First-principles data

[r²SCAN] low-density amorphous structure of InGaZnO₄ at 4.75 grams per cubic centimetre, O atom (bonded to 2 In and 1 Ga; 2.77 Å from the defect) at interstitial H (charge -1; as a hydroxyl; nearest metals Zn at 2.4 Å, In at 2.6 Å, In at 2.6 Å, In at 2.9 Å and Zn at 3.2 Å) (remark: not checked against measurements; a learned potential made the glass; it may ionize in a larger cell; metals trap two of the electrons, and in HSE06 such forms are almost never as stable as charge +1; without the cell's charged background, about 0.2 eV higher per unit of positive charge; with the core hole its sign may differ): initial-state ΔBE(O 1s) vs. the O mean in the defect-free film = 0.12 eV, initial-state O 1s core-level shift (CLS) from the same atom's binding energy in the pristine structure = -0.06 eV